C3Hf2Nb2 [P-1] was studied in TM, where its near-Fermi-level density of states (DOS, window half-width ≈ 0.4 eV) equals 0.325 states/eV per atom.
A (110) surface slab of CrTa3 (approx. thickness 9 Å, W instead of the outermost Cr) was studied in HSE, where its calculated VBM–CBM gap equals 0.00 eV.
Within HISS, Fr2H2Pt (100) [I4/mmm] (4.4 Å thin film) (remark: doubtful: it includes the strain energy of another functional's geometry) is found to have a surface formation energy of 0.26 J m-2.
Within MACE-MPA-0 (machine-learned potential), Sc2Ag [C2/m] is found to have a volume per atom of 22.3 Å^3/atom.
Co5Fe2Ti [I4/mmm] was studied in r²SCAN (remark: doubtful), where its volume per atom equals 11.7 Å^3/atom.
Within r²SCAN, neutral antisite Sb on the P sublattice (Sb_P) (site 1 of 5) in In8P5Sb3 [Cm] (cell size N_atoms = 32) is found to have an average displacement of first-nearest-neighbor atoms away from the defect site of 0.180 Å and a maximum atomic displacement in the host lattice of 0.293 Å.
Substitutional I on the Se site (I_Se) in pyrite-type MgSe2 (on 1 of 16 sublattice sites) was studied in HSE06@PBE, where its calculated largest energy gap near the Fermi level equals 1.137 eV, its calculated gap between the highest occupied and lowest unoccupied levels equals 1.137 eV, its total spin magnetic moment of the cell equals 1 μB and its maximum local spin moment equals 0.264 μB.
Within rev-vdW-DF2, Al2B4N5P [R3] is found to have a hole effective mass (harmonic mean over directions) of 1.351 mₑ.
Within r²SCAN, the (110) surface of Mg2YAg [F-43m] (9.9 Å film) is found to have a surface formation energy of 0.93 J m-2.
In2Ir2La (100) [I4/mmm] (4.3 Å thin film) was studied in HSEsol+SOC, where its WF equals 3.80 eV.
Mo3Se8W [P-6m2] was studied in rVV10, where its calculated largest energy gap near the Fermi level equals 0.788 eV and its calculated gap between the highest occupied and lowest unoccupied levels equals 0.788 eV.
A (001) slab of FeCr2S4 (iron thiochromite) [C2/m] (5.1 Å thin film) was studied in HSE (remark: doubtful: it includes the strain energy of another functional's geometry), where its surface formation energy equals 1.40 J m-2.